Crystal & Symmetry & Theory & Wire-grid polarizer extinction ratio at 193 nm [dB] & Pass-axis transmittance of the wire grid at 193 nm [%] \\
\hline
tetragonal Al$_{4}$C$_{2}$SeS & I$\bar{4}$ & Meep, on r2SCAN with the gap of HSE06 & 29.1 & 30 \\